Calculated properties

RPBE//rev-vdW-DF2 run on cleavage of hydrogen from surface-bound CH2CHCCH, with CH2CHCC and H both staying adsorbed, on Al3Ta(110) terminated by aluminum finished: energy barrier for the surface reaction from the adsorbed initial state = 1.33 eV, apparent activation barrier, referenced to the gas-phase reactant = 0.16 eV
r²SCAN run on amorphous phase of InGaZnO4 (270 K/ps quench), Ga atom (bonded to 4 O; to 5 O without the defect; 2.32 Å from the defect) at an O vacancy (charge +2; the missing O was bonded to 3 In and 1 Ga; nearest metals In at 2.2 Å, In at 2.3 Å, Ga at 2.3 Å, In at 2.7 Å and In at 3.4 Å) (remark: such values missed their lab check; a learned potential made the glass; the structure isn't a minimum in HSE06) finished: ⁷¹Ga C_Q = 23.1 MHz, electric-field-gradient (EFG) asymmetry η = 0.28
HSE06 run on hexagonal lanthana, Mo_i, Δμi = 0 for all elements, relative to the elemental phases (remark: a lower state may be missing; a hybrid suits this metal reservoir poorly; not checked against measurements) finished: E_form at the VBM (q = 0) = 5.10 eV
ωB97X-D3(BJ) run on gaseous GeHI2⁺, singlet, cation of: diiodogermyl radical finished: vibrational zero-point energy = 0.252 eV
scalar-relativistic r2SCAN run on free pair of neutral manganese and rhenium atoms, best candidate found for the electronic ground state finished: E_HOMO at R = 2.2 Å = -4.05 eV
harmonic transition-state theory on rev-vdW-DF2 run on CF3C(O)O* → CF2C(O)O* + F* on Ir(111) (remark: this method missed its lab check on barriers; the barrier may be too low, as DFT didn't follow the whole path) finished: log10(k1/s⁻¹), forward step, T = 200 °C = -2.0, log10(k1/s⁻¹), forward step, T = 300 °C = 0.7, log10(k1/s⁻¹), forward step, T = 400 °C = 2.5, log10 of the reverse rate constant in s⁻¹ at 300 °C, per site at unit coverages = 4.3
PBEsol ΔSCF on HSE06 geometries run on Si4O5N2/Si(001), Si atom (bonded to 2 O at 1.60 to 1.61 Å and 2 N at 1.73 to 1.86 Å; 2.2 Å from the defect's centre; 2.0 Å into the amorphous Si4O5N2 from the interface) at interstitial H (charge +1; at the interface) in a stack (remark: atoms' shifts narrowly missed their lab check; one small model of the interface; the frozen core made Si's shifts 12% too large in test molecules; includes this model's interface dipole) finished: ΔEB(Si 2p) referenced to the mean EB inside the Si without the defect = 4.04 eV, Si 2p core-level shift in the initial-state approximation, relative to the average for atoms inside the silicon in the absence of the defect = 2.48 eV, final-state contribution to the Si 2p core-level shift relative to the mean line inside defect-free Si = 1.56 eV
scalar-relativistic LDA run on free pair of neutral lithium and iodine atoms, lowest state found, E(AB) − E(A) − E(B) (remark: not checked against measurements) finished: V(r = 0.1 Å) = 10564.6 eV, V(r = 0.125 Å) = 7305.5 eV, V(r = 0.15 Å) = 5342.8 eV, V(r = 0.2 Å) = 3172.6 eV, V(r = 0.25 Å) = 2017.0 eV, V(r = 0.3 Å) = 1337.9 eV
ωB97M-V/C-PCM//B3LYP-D4 run on the aqueous cleavage of the Si-N bond of Si(OH)3-NHSiH3 (a cluster model of silicon nitride) by HO2⁻ (keeping its O-O bond), 3 further explicit waters, etchant at 1 mol/L, associative path (remark: this method missed its lab check; the change with temperature is unreliable; ωB97M-V's Si-N barriers are far below those from measured etch rates) finished: log10(k_Eyring/s⁻¹) per bond at 80 °C with 1 mol/L etchant = 4.4
r2SCAN+rVV10 on rescaled PBEsol geometries run on cobalt [P63/mmc], (0001) cleavage through a layer of substitutional S on Co sites, S areal density 4.78 nm⁻², i.e. 1 per 4 in-plane primitive cells, uncharged cell, interlayer spacing 1.98 Å at the cut (remark: not checked against measurements) finished: relaxed work of separation W_sep (both surfaces combined) = 3.46 J/m²
rev-vdW-DF2 run on atomic chlorine adsorbed on the clean (111) facet of Ni, θ = 1.20 nm⁻² finished: shortest bond from adsorbate Cl to surface Ni = 2.27 Å
r²SCAN run on magnesium oxide, Au_Mg, lowest-energy structure taken separately for each charge (remark: the spin is unsure; the supercell may bias an open shell's anisotropy; not checked against measurements) finished: triply degenerate eigenvalue of the elastic dipole tensor (q = +1, EF = Ev, > 0 for dilatation of the crystal) = 8.4 eV
PBE0-D3(BJ) run on gas-phase reaction [Mg(SiMe3)2]2 → 2 Mg(SiMe3)2 (remark: not checked against measurements) finished: ΔH_diss at 298 K = 91.8 kJ/mol, entropy of reaction, ΔS_rxn (T = 298 K, P = 1 bar) = 184 J/(mol K)
CCSD(T)//ωB97X-D3(BJ) run on electron-attachment-induced fragmentation of vapor-phase BCl(PH3) into B(PH3)⁻ and neutral Cl (remark: not checked against measurements; a ground state's spin is unsure; the neutral has a lower form) finished: thermodynamic energy threshold E_thr at 0 K = 4.14 eV
scalar-relativistic r2SCAN run on free pair of neutral potassium and lutetium atoms, μ < 0 if Lu is δ−, lowest-energy electronic solution found finished: electric dipole moment at an internuclear distance of 0.7 Å = -2.21 D, electric dipole moment at an internuclear distance of 0.8 Å = -1.01 D, electric dipole moment at an internuclear distance of 0.9 Å = 0.12 D, electric dipole moment at an internuclear distance of 1 Å = -0.89 D, electric dipole moment at an internuclear distance of 1.1 Å = -0.37 D, electric dipole moment at an internuclear distance of 1.2 Å = 0.04 D
r2SCAN+rVV10 run on single V atom on unsupported 1H-phase MoS2 monolayer with one Mo atom removed (remark: not checked against measurements; leaving the opening costs more) finished: ΔE‡ for passage through the sheet from the most stable site = 5.91 eV
B3LYP-D4/C-PCM run on third transition state in the aqueous cleavage of the Si-O bond of Si(OH)2F-OSiH3 (a cluster model of SiO2) by water (helped by acetic acid), 3 further explicit waters, etchant at 1 mol/L, associative path; at this point: H transfer finished: Si–O(leaving group) distance = 1.856 Å, imaginary frequency magnitude = 423 cm-1
transition-state theory on r2SCAN+rVV10 run on HfSiO4 glass, reaction Si-O + H2 → Si-H + H-O of one molecule with one Si-O bond, site selected as typical, Si–O distance 1.62 Å, first shell of 4 O for the attacked Si and 2 Si for the leaving O, Si–O–Si = 133° (remark: not checked against measurements; a learned potential made the glass; the search is unsure in glasses with a metal; no tunnelling or back reaction) finished: log10(k/s⁻¹) at 400 °C, with the molecule already next to the bond = -9.2, log10 of the reaction rate per bond in s⁻¹ at 400 °C, in equilibrium with the gas at 1 bar = -13.3, log10(k/s⁻¹) at 900 °C, with the molecule already next to the bond = -0.9, log10 of the reaction rate per bond in s⁻¹ at 900 °C, in equilibrium with the gas at 1 bar = -4.9
HSE06 run on anatase titanium dioxide, Al diffusing interstitially, path: the lowest for long-range travel, charge +3 (remark: not checked against measurements) finished: migration energy = 1.12 eV, activation volume for migration (positive when the barrier increases with pressure) = -0.7 Å^3, rate of change of the diffusion barrier with equibiaxial tensile strain in the (001) plane = -34 meV/%, lower limit over orientations of the slope of hopping barrier versus tensile strain, uniaxial loading along [100] = -61 meV/%, maximum strain derivative of the migration barrier over orientations, uniaxial stress along [100] (tensile strain positive) = 34 meV/%
r2SCAN ΔSCF on r2SCAN+rVV10 geometries run on clean (110) surface of molybdenum, P atom (bonded to 4 Mo of the surface) of reacted PH3 (split into P (on Mo) and 3 × H (on Mo)), θ = 0.89 nm⁻² (remark: not checked against measurements; other products may be lower) finished: P 2p3/2 CLS relative to P coordinated to 3 H in an isolated PH3 molecule, with the pre-adsorption surface work function added = -4.43 eV, initial-state (IS) shift of the P 2p3/2 core-electron binding energy from that of P attached to 3 H in gaseous PH3, corrected by adding the adsorbate-free surface's work function = 0.08 eV, core-hole screening part of ΔEB(P 2p3/2) relative to P coordinated by 3 H in PH3(g), with the adsorbate-free work function Φ added = -4.51 eV
RPBE on r2SCAN geometries run on divanadium nitride [P-31m] finished: enthalpy of formation = -0.85 eV per atom [observed: formation enthalpy -264.5 kJ/mol, or -0.9138 eV/atom (298 K)]
CCSD(T) with measured sublimation enthalpies and rev-vdW-DF2's formation energy of the solid run on reaction Ni(CH2CHCH2)Cp(g) + 3 AlH3(N(CH3)3)(g) → NiAl3(s) + 3/2 CpH(g) + 3 N(CH3)3(g) + 4 H2(g) + 1/2 CH4(g) finished: heat of reaction at 298 K (ΔH) = -1.69 eV
transition-state theory on optB88-vdW//r2SCAN+rVV10 run on bare ruthenium(0001), reaction Hf(NMe2)4 → C8H23HfN4* + H* (by C-H scission; Hf(NMe2)4 = tetrakis(dimethylamido)hafnium) at a full inhibitor layer of benzenethiol (bound by PhSH → C6H5* + S* + ½ H2; 1.9 per nm²), less one molecule per cell,, lateral cell area 1.57 nm², under 10 Pa of gas (remark: not checked against measurements; with estimated vibrations) finished: kB T² d ln k/dT for the reaction from the adsorbed state at 250 °C = 0.60 eV, log10 of the forward rate constant from the adsorbed state (s⁻¹) at 250 °C = 7.3, log10 kr (reverse reaction, kr in s⁻¹) at 250 °C = 4.9, log10 γ (γ = reaction probability per collision) at 250 °C = -1.0
r2SCAN+rVV10 with PBEsol's Born charges and ε∞ run on perovskite SrZrO3 with 2 Ca for Sr in 8 formula units, one quasi-random cell, stress-free, space group P21/m, pseudocubic axes a ≤ b ≤ c, single domain at 0 K and fixed strain (remark: not checked against measurements) finished: secant permittivity along a between ±1 MV/cm = 38.6, induced polarization along the a axis at E = 1 MV/cm = 3.33 μC/cm2, volumetric energy density on charging to 1 MV cm⁻¹ along a = 1.67 J/cm³